DFT results

Boltzmann equation in r²SCAN+U predicts that Ni₄TiGeO₈ (space group F4̄3m) has a r2SCAN+U coherence fraction κ_C/(κ_P + κ_C) at 300 K of 1.7 % and a mean phonon Γ/ω (r2SCAN+U, 300 K) of 1.1 %.

Boltzmann equation in r²SCAN+U predicts that monoclinic bismuth iron molybdate has a r2SCAN+U coherence fraction κ_C/(κ_P + κ_C) at 300 K of 29.96 % and a mean phonon Γ/ω (r2SCAN+U, 300 K) of 3.2 %.

Boltzmann equation in r²SCAN+U predicts that NbV₂O₆ (space group P1) has a r2SCAN+U coherence fraction κ_C/(κ_P + κ_C) at 300 K of 3.57 % and a mean phonon Γ/ω (r2SCAN+U, 300 K) of 1.7 %.

Boltzmann equation in r²SCAN+U gives mullite-type Bi₂Fe₂Al₂O₉ a r2SCAN+U coherence fraction κ_C/(κ_P + κ_C) at 300 K of 7.3 % and a mean phonon Γ/ω (r2SCAN+U, 300 K) of 1.7 %.

Boltzmann equation in r²SCAN+U gives double perovskite Dy₂NiMnO₆ a r2SCAN+U coherence fraction κ_C/(κ_P + κ_C) at 300 K of 4.94 %, a ratio of maximum to minimum directional lattice thermal conductivity at 300 K from the Boltzmann transport equation with r2SCAN+U of 1.13 and a mean phonon Γ/ω (r2SCAN+U, 300 K) of 1.7 %.

Boltzmann equation in r²SCAN+U predicts that SnVO₄ (space group Cmmm) has a r2SCAN+U coherence fraction κ_C/(κ_P + κ_C) at 300 K of 1.94 % and a mean phonon Γ/ω (r2SCAN+U, 300 K) of 1.7 %.

Boltzmann equation in r²SCAN+U gives Fe₂Ga₂Sb₂O₉ (space group Pbam) a r2SCAN+U coherence fraction κ_C/(κ_P + κ_C) at 300 K of 12.4 % and a mean phonon Γ/ω (r2SCAN+U, 300 K) of 4.0 %.

Boltzmann equation in r²SCAN+U gives RbMnIO6 (space group P312) a r2SCAN+U coherence fraction κ_C/(κ_P + κ_C) at 300 K of 1.74 % and a mean phonon Γ/ω (r2SCAN+U, 300 K) of 1.0 %.